Calculated properties

YGe3 (Cmcm), (100) surface, 8.0 Å film by HSE06 -> work function 4.32 eV
TiWB2 (Pmc21), neutral Ti-on-W antisite, 32-atom cell, from the pure elements by HSE06 (remark: doubtful: it includes the strain energy of another functional's geometry) -> formation energy -0.70 eV
(110) tetragonal Pb5SSe2Te2 surface (I4mm, no. 107), 8.8 Å film by HISS -> calculated smallest direct gap 1.609 eV
Sn3Ge3STe5 (P1), neutral S interstitial, 24-atom cell, from the pure elements by LDA (remark: doubtful: it includes the strain energy of another functional's geometry) -> formation energy 0.43 eV